Computed values

Within r2SCAN ΔSCF, the H_i–v_Se complex in ZnSe (charge +1, atom: Se with 4 Zn at 2.37 to 2.49 Å, 4.0 Å from the defect) (remark: such values missed their lab check, which had only other elements) is found to have a change in selenium 3d binding energy from its perfect-crystal value of 0.48 eV, a Se 3d BE shift due to initial-state effects, relative to the perfect lattice of 0.48 eV and a final-state relaxation contribution to the Se 3d BE shift from the perfect-lattice value of 0.00 eV.